Calculated properties

Crystal; Case; Method; Remark; Share of the named motion in the band [%]
amorphous SiO2 with 4.1 OH per nm²; "band of the bend of OH bonded to Si (mixed with the Si-O stretch of OH bonded to Si; the 2nd highest in wavenumber of 3 such; one mode per cell) at the reacting site before the step O-H* + O-Hf(OH)3* → (O)2Hf(OH)2* + H2O (earlier: HfCl4 binds at O-H and loses Cl as HCl, then H2O replaces the grafted group's Cl with OH, releasing HCl (three times)), 1.5 nm² cell"; r2SCAN+rVV10; one small patch, and a learned potential made the glass; 45